Computed values

Within r2SCAN with HSE06 band edges, interstitial Cr in IGZO (ZnInGaO$_4$) in #160 (growth conditions chosen to minimise the dopant's formation energy, Cr chemical potential -1.77 eV referenced to the element) (remark: a lower state may be missing; an unsure finite-size correction; not checked against measurements) is found to have a formation energy at the VBM for charge state +3 of -4.22 eV and a defect formation enthalpy with the Fermi energy at midgap of 0.32 eV. Sn-site Ru in rutile tin(IV) oxide (under the most favourable growth conditions for the dopant, Δμ_Ru = -1.39 eV and Δμ_Sn = -3.41 eV relative to the elemental phases) was studied in r2SCAN with HSE06 band edges (remark: not checked against measurements), where its formation energy at the VBM for charge state +2 equals -1.78 eV, its formation energy at the VBM for charge state +1 equals -1.35 eV, its formation energy at the VBM for charge state 0 equals 0.36 eV, its formation energy at the VBM for charge state -1 equals 3.77 eV and its defect formation enthalpy with the Fermi energy at midgap equals 0.08 eV. Si-site Na in α-trisilicon tetranitride (Wyckoff position 6c, coordinated by 4 N at an average distance of 1.74 Å, most favourable growth conditions, Δμ_Na = -0.99 eV and Δμ_Si = -1.6 eV relative to the elemental phases) was studied in r2SCAN with HSE06 band edges (remark: not converged with the cell's size; an unsure finite-size correction; not checked against measurements), where its formation energy at the VBM for charge state +3 equals 5.30 eV and its formation energy at the VBM for charge state -3 equals 14.92 eV. Interstitial F in ordered Hf$_{0.5}$Zr$_{0.5}$O$_2$ in #65 (each chemical potential set to the energy per atom of the pure element) was studied in HSE06 (remark: a lower state may be missing; the guest may have taken a host atom's site; not checked against measurements), where its formation energy at the VBM for charge state +1 equals -2.23 eV. Bi-site Hf in Aurivillius-phase strontium bismuth tantalum oxide in #36 (under the most favourable growth conditions for the dopant, Δμ_Hf = -6.91 eV and Δμ_Bi = 0 eV relative to the elemental phases) was studied in r2SCAN with HSE06 band edges + a hydrogenic model with r2SCAN's band mass (remark: not checked against measurements), where its formation energy at the VBM for charge state 0 equals 2.52 eV. Interstitial Ru in zincblende cadmium monosulfide (growth conditions chosen to minimise the dopant's formation energy, Ru chemical potential 0 eV referenced to the element) was studied in r2SCAN with HSE06 band edges (remark: a lower state may be missing; an unsure finite-size correction; not checked against measurements), where its formation energy at the VBM for charge state +3 equals 0.65 eV. Within r2SCAN+rVV10 with HSE06 band edges, Mo-site P in 2H-molybdenum(IV) selenide in #194 (under the most favourable growth conditions for the dopant, Δμ_P = -0.17 eV and Δμ_Mo = -2.26 eV relative to the elemental phases) (remark: not checked against measurements) is found to have a formation energy at the VBM for charge state 0 of 2.49 eV, a formation energy at the VBM for charge state -1 of 3.00 eV, a formation energy at the VBM for charge state -2 of 4.43 eV, a formation energy at the VBM for charge state -3 of 6.23 eV and a defect formation enthalpy with the Fermi energy at midgap of 2.31 eV. Within r2SCAN with HSE06 band edges, interstitial C in Dy2O3 in Ia-3 (in the growth that favours it most, with chemical potentials relative to the elements of 0 eV for C) (remark: a lower state may be missing; the guest's 4f shell is frozen; not checked against measurements) is found to have a formation energy at the VBM for charge state +2 of -1.23 eV, a formation energy at the VBM for charge state +1 of 1.77 eV, a formation energy at the VBM for charge state 0 of 5.20 eV, a formation energy at the VBM for charge state -1 of 8.78 eV and a formation energy at the VBM for charge state -2 of 13.39 eV. Interstitial W in rhombohedral moly disulfide (growth conditions chosen to minimise the dopant's formation energy, W chemical potential 0 eV referenced to the element) was studied in r2SCAN+rVV10 with HSE06 band edges (remark: a lower state may be missing; an unsure finite-size correction; not checked against measurements), where its formation energy at the VBM for charge state +4 equals 3.44 eV and its formation energy at the VBM for charge state +3 equals 2.70 eV. Within r2SCAN with HSE06 band edges + a hydrogenic model with r2SCAN's band mass, Zn-site Li in cubic zinc monoselenide (under the most favourable growth conditions for the dopant, Δμ_Li = -2.15 eV and Δμ_Zn = -1.7 eV relative to the elemental phases) (remark: not checked against measurements) is found to have a formation energy at the VBM for charge state 0 of 1.09 eV. Interstitial C in 1T-hafnium(IV) sulfide (each chemical potential set to the energy per atom of the pure element) was studied in HSE06 (remark: a lower state may be missing; not checked against measurements), where its formation energy at the VBM for charge state -2 equals 6.22 eV. Al-site As in corundum (aluminum(III) oxide) (each chemical potential set to the energy per atom of the pure element) was studied in HSE06 (remark: not checked against measurements), where its formation energy at the VBM for charge state -4 equals 35.34 eV. Within r2SCAN with HSE06 band edges, interstitial C in ferroelectric lithium metaniobate in #161 (growth conditions chosen to minimise the dopant's formation energy, C chemical potential 0 eV referenced to the element) (remark: a lower state may be missing; not checked against measurements) is found to have a formation energy at the VBM for charge state +2 of -3.29 eV, a formation energy at the VBM for charge state +1 of 1.28 eV and a formation energy at the VBM for charge state 0 of 4.61 eV. Interstitial Cu in zincblende aluminium antimonide (growth conditions chosen to minimise the dopant's formation energy, Cu chemical potential -0.11 eV referenced to the element) was studied in r2SCAN+rVV10 with HSE06 band edges (remark: a lower state may be missing; not checked against measurements), where its formation energy at the VBM for charge state +1 equals 0.64 eV. Interstitial Si in alpha-quartz germanium(IV) oxide in #152 (growth conditions chosen to minimise the dopant's formation energy, Si chemical potential -3.78 eV referenced to the element) was studied in r2SCAN with HSE06 band edges (remark: a lower state may be missing; the guest may have taken a host atom's site; not checked against measurements), where its formation energy at the VBM for charge state +2 equals -3.36 eV and its defect formation enthalpy with the Fermi energy at midgap equals 2.12 eV. Interstitial P in beta-moly disilicide (growth conditions chosen to minimise the dopant's formation energy, P chemical potential -0.27 eV referenced to the element) was studied in r2SCAN with HSE06 band edges (remark: an unsure finite-size correction; a lower state may be missing; not checked against measurements), where its formation energy at the VBM for charge state -1 equals 7.68 eV, its formation energy at the VBM for charge state -2 equals 8.43 eV and its defect formation enthalpy with the Fermi energy at midgap equals 7.42 eV. Within r2SCAN+rVV10 with HSE06 band edges, W-site Ca in 2H-tungsten(IV) sulfide (under the most favourable growth conditions for the dopant, Δμ_Ca = -4.95 eV and Δμ_W = -2.74 eV relative to the elemental phases) (remark: the defect may not keep this charge in a larger cell; not checked against measurements) is found to have a formation energy at the VBM for charge state +1 of 5.17 eV. Within HSE06, O-site N in baddeleyite (zirconium(IV) oxide) (4e lattice site, 3 Zr and 1 O in the nearest-neighbour shell, mean separation 2.21 Å, formation energies referenced to the elements in their standard phases) (remark: an unsure finite-size correction; not checked against measurements) is found to have a formation energy at the VBM for charge state +5 of -1.97 eV. Within HSE06, interstitial W in B4C in Cm (with the pure elements as reservoirs) (remark: a lower state may be missing; a hybrid suits this metal reservoir poorly; not checked against measurements) is found to have a formation energy at the VBM for charge state -2 of 13.64 eV and a formation energy at the VBM for charge state -3 of 17.29 eV. Within r2SCAN with HSE06 band edges, Zr-site Zn in lead zirconate titanate 50/50 (Pb$_2$ZrTiO$_6$) in #160 (under the most favourable growth conditions for the dopant, Δμ_Zn = -2.18 eV and Δμ_Zr = -9.04 eV relative to the elemental phases) (remark: not checked against measurements) is found to have a formation energy at the VBM for charge state -2 of 3.36 eV and a defect formation enthalpy with the Fermi energy at midgap of -0.52 eV. Y on Ta's site in B-Ta2O5 in C2/c (in the growth that favours it most, with chemical potentials relative to the elements of -9.06 eV for Y and -8.07 eV for Ta) was studied in r2SCAN with HSE06 band edges + a polaron self-interaction correction (remark: not checked against measurements), where its formation energy at the VBM for charge state -1 equals 5.70 eV. Cr on Mg's site in MgO in Fm-3m (in the growth that favours it most, with chemical potentials relative to the elements of 0 eV for Cr and -1.74 eV for Mg) was studied in r2SCAN with HSE06 band edges (remark: the defect may not keep this charge in a larger cell; an unsure finite-size correction; not checked against measurements), where its formation energy at the VBM for charge state +4 equals -3.91 eV. Within r2SCAN with HSE06 band edges + a polaron self-interaction correction, Al-site Rh in zincblende aluminium arsenide (under the most favourable growth conditions for the dopant, Δμ_Rh = -1.3 eV and Δμ_Al = -1.03 eV relative to the elemental phases) (remark: not checked against measurements) is found to have a formation energy at the VBM for charge state +1 of 1.95 eV. Interstitial Zn in corundum-type gallium sesquioxide (growth conditions chosen to minimise the dopant's formation energy, Zn chemical potential -0.41 eV referenced to the element) was studied in r2SCAN with HSE06 band edges + a hydrogenic model with r2SCAN's band mass (remark: a lower state may be missing; not checked against measurements), where its formation energy at the VBM for charge state +1 equals 0.97 eV and its formation energy at the VBM for charge state 0 equals 5.59 eV. Within r2SCAN with HSE06 band edges, Ti on Al's site in ScAl7N8 in Cm (an ordered alloy, on the 2a site with 4 N neighbours at a mean 1.91 Å, in the growth that favours it most, with chemical potentials relative to the elements of -1.01 eV for Ti and -0.31 eV for Al) (remark: the host itself is unstable; the chemical potentials are unsure; an unsure finite-size correction; not checked against measurements) is found to have a formation energy at the VBM for charge state -3 of 17.64 eV. Within r2SCAN+rVV10 with HSE06 band edges, W on Sb's site in rhombohedral Sb2Te3 in R-3m (in the growth that favours it most, with chemical potentials relative to the elements of 0 eV for W and -0.08 eV for Sb) (remark: an unsure finite-size correction; a lower state may be missing; the defect may not keep this charge in a larger cell; not checked against measurements) is found to have a formation energy at the VBM for charge state -1 of 2.43 eV. Within r2SCAN with HSE06 band edges, Ge-site Rh in ordered Ge$_{0.25}$Si$_{0.75}$ in #115 (ordered alloy, under the most favorable growth conditions for the defect, Δμ_Rh = -1.72 eV and Δμ_Ge = 0 eV relative to the elemental phases) (remark: the defect may not keep this charge in a larger cell; not checked against measurements) is found to have a formation energy at the VBM for charge state -2 of 4.46 eV. Within HSE06, Si on P's site in In4AsP3 in P-43m (an ordered alloy, with the pure elements as reservoirs) (remark: not converged with the cell's size; not checked against measurements) is found to have a formation energy at the VBM for charge state 0 of 2.29 eV. Within r2SCAN with HSE06 band edges, Ga-site Fe in wurtzite gallium mononitride in #186 (under the most favourable growth conditions for the dopant, Δμ_Fe = -0.09 eV and Δμ_Ga = -0.27 eV relative to the elemental phases) (remark: the defect may not keep this charge in a larger cell; not checked against measurements) is found to have a formation energy at the VBM for charge state +3 of 1.03 eV. Interstitial P in Al$_7$BN$_8$ in #8 (chemically ordered alloy, elemental reservoirs (Δμ$_i$ = 0 for all species)) was studied in HSE06 (remark: a lower state may be missing; not checked against measurements), where its formation energy at the VBM for charge state -3 equals 15.94 eV. Interstitial O in h-boron nitride in #194 (growth conditions chosen to minimise the dopant's formation energy, O chemical potential -3.11 eV referenced to the element) was studied in r2SCAN+rVV10 with HSE06 band edges (remark: a lower state may be missing; not checked against measurements), where its formation energy at the VBM for charge state 0 equals 4.76 eV, its formation energy at the VBM for charge state -1 equals 7.12 eV, its formation energy at the VBM for charge state -2 equals 9.96 eV and its defect formation enthalpy with the Fermi energy at midgap equals 4.37 eV. Within r2SCAN with HSE06 band edges, interstitial H in zincblende aluminum monophosphide in #216 (growth conditions chosen to minimise the dopant's formation energy, H chemical potential -0.71 eV referenced to the element) (remark: not checked against measurements) is found to have a formation energy at the VBM for charge state +1 of 0.83 eV, a formation energy at the VBM for charge state -1 of 3.62 eV and a defect formation enthalpy with the Fermi energy at midgap of 1.97 eV.